Computed values

monoclinic hafnia, C–H defect pair (C_O–Hᵢ), on the O site with 4 Hf neighbours at a mean 2.20 Å, net spin 1 μB at charge -2 and 0 μB at charge -3 / DD-r2SCAN (remark: one charge is never the lowest (negative U); the pair isn't bound at some charges) / configuration coordinate displacement ΔQ for the -2/-3 transition 2.51 amu^½ Å / largest single-atom relaxation between charge states -2 and -3 0.10 angstrom